Task: estimate the optB88-vdW//rev-vdW-DF2 result for the reaction Ru(C6H6)(chd)* + O* → Ru(C6H6)* + cyclo[CH(O)CH2CH2CHCHCH]* on Ru(10-15) (chd: 1,3-cyclohexadiene) (remark: this method puts whole depositions too far uphill).
Answer: reaction energy with each species adsorbed separately -1.03 eV

Q: What does LDA on PBEsol geometries give for randomly placed interstitial C atoms in Cu (Fm-3m) (5.8 per 100 lattice sites)?
A: The electronic density of states at the Fermi energy, N(E$_F$) is 0.31 states/(eV atom).

Q: What does TASK give for a vacant O site with 2 N occupying 2 adjacent O sites, near the amorphous HfO$_2$/amorphous In$_3$GaZn$_2$O$_8$ interface (0.1 Å into the a-HfO$_2$ from interface 1) (remark: one site in one model; shallow levels aren't counted; the defect moves or rebonds away from this site; includes a wider rearrangement of the stack)?
A: The stable charge state at the VBM of amorphous In$_3$GaZn$_2$O$_8$ is 4 e and the equilibrium defect charge in the n-type limit, E$_F$ = E$_C$ of amorphous In$_3$GaZn$_2$O$_8$ is 0.00 e.

Task: estimate the ωB97M-V//ωB97X-D3(BJ) result for the Cl-loss channel forming Sb(CF$_3$)Cl⁻ in DEA to gaseous Sb(CF$_3$)Cl$_2$ (remark: not checked against measurements).
Answer: thermochemical threshold at 0 K 1.15 eV